{"compound": "Y2Lu2C3", "space_group": "I213, #199", "method": "HSE", "theoretical energy band gap [eV]": 1.2}
{"compound": "AlNa6As3", "space_group": "P63/m, #176", "method": "r²SCAN", "density [g/cm3]": 2.56, "energy relative to competing phases [meV atom⁻¹]": 47, "cohesive energy (E_coh) [eV per atom]": 2.44}
{"compound": "zinc-blende gallium monophosphide", "system": "bands: hse06, direction: fastest, kelvin: 300, field: 100, length: 50", "method": "ensemble Monte Carlo (on r2SCAN's valleys corrected by HSE06)", "peak drift velocity vp of electrons [10⁷ cm/s]": 0.92, "field strength at which the electron drift velocity rises to 90% of its maximum [kV/cm]": 72, "drop in electron drift velocity from its peak to its value at twice the peak field [%]": 13, "electron drift velocity vd at E = 100 kV/cm [10⁷ cm/s]": 0.90, "average electron energy at 100 kV/cm [eV]": 0.140, "transient electron drift velocity averaged over the initial 50 nm at 100 kV/cm [10⁷ cm/s]": 0.94}
{"compound": "cesium stannate", "space_group": "Cmcm, #63", "system": "(110) facet", "method": "r²SCAN", "ionization energy [eV]": 3.2}
{"compound": "Y3C12P2", "space_group": "R-3m, #166", "method": "r2SCAN+rVV10", "formation energy [eV per atom]": -0.5}
{"compound": "Bi2Y2Te", "space_group": "P4/nmm, #129", "system": "spin-orbit: if heavy", "method": "Ziman's formula (on r2SCAN's electron-phonon coupling, with PBEsol's spin-orbit correction)", "phonon-limited TCR at room temperature (r2SCAN, including any SOC correction) [% per K]": 0.345}
{"compound": "CaFeSnP3O12", "space_group": "R3c, #161", "method": "r2SCAN+U", "net spin moment [μ_B/atom]": 0.0}
{"compound": "TcMoNb2B6", "space_group": "Amm2, #38", "system": "(111) facet", "method": "r²SCAN", "E_surf [J/m2]": 2.4}
{"compound": "Ti7MnPb8O24", "space_group": "P4mm, #99", "method": "r²SCAN", "modulus of rigidity [GPa]": 45, "Young's modulus [GPa]": 112}
{"compound": "BeSiSb2", "space_group": "I-42d, #122", "system": "start: r²SCAN", "method": "G0W0 from r2SCAN", "minimum direct G0W0 band gap (r2SCAN starting point) [eV]": 1.53, "direct QP gap minus fundamental QP gap (G_0W_0 from r2SCAN) [eV]": 0.40}
{"compound": "CuSiSe", "space_group": "P-3m1, #164", "method": "r2SCAN+rVV10", "net spin moment [μ_B/atom]": 0.0}
{"compound": "Bi3Ni2Zr2K", "space_group": "P-3m1, #164", "method": "r²SCAN", "modulus of rigidity [GPa]": 15, "Young's modulus [GPa]": 41}
{"compound": "InAl2BiSb2", "space_group": "P3m1", "method": "r2SCAN+rVV10", "modulus of rigidity [GPa]": 27, "Young's modulus [GPa]": 68}
{"compound": "Si2O3CN2", "space_group": "R32, #155", "method": "r2SCAN+rVV10", "density [g/cm3]": 1.64, "energy relative to competing phases [meV atom⁻¹]": 135, "cohesive energy (E_coh) [eV per atom]": 6.23}
{"compound": "Sn5SbAs4", "space_group": "R-3m", "method": "r2SCAN, from the Fermi surface", "average plasma frequency [eV]": 7.19}
{"compound": "Ga8Sr4Ge15", "space_group": "R3, #146", "method": "HSE", "theoretical energy band gap [eV]": 0.7}
{"compound": "AgCuIn2Te4", "space_group": "I-42m", "system": "element: Cu", "method": "r2SCAN+rVV10", "minimum phonon wavenumber over q = 0 optical modes and cell-doubling modes (r²SCAN with a dispersion correction) [cm^-1]": 27}
{"compound": "CsRbAgTaTe4", "space_group": "P-1", "method": "r2SCAN+rVV10", "mean atomic volume [A^3/atom]": 38}
{"compound": "rubidium beryllium phosphate", "space_group": "Pna21, #33", "method": "DD-r2SCANH with spin-orbit coupling", "theoretical energy band gap [eV]": 9.6}
{"compound": "Hg3Te2I2", "space_group": "Cmm2, #35", "system": "(010) facet", "method": "r2SCAN+rVV10", "E_surf [J/m2]": 0.3}
{"compound": "half-Heusler MgLiP", "space_group": "F-43m, #216", "method": "r2SCAN+rVV10", "bulk modulus B [GPa]": 58}
{"compound": "AlGaCdSiAs4", "space_group": "P2221, #17", "system": "(021) facet", "method": "r²SCAN", "remark": "may be polar", "E_surf [J/m2]": 0.7}
{"compound": "orthorhombic SiSe2", "space_group": "Ibam", "method": "r2SCAN+rVV10", "bulk modulus B [GPa]": 15}
{"compound": "MnTa", "space_group": "Pm-3m, #221", "system": "(211) facet, treated as non-magnetic", "method": "GGA-PBEsol", "E_surf [J/m2]": 3.5}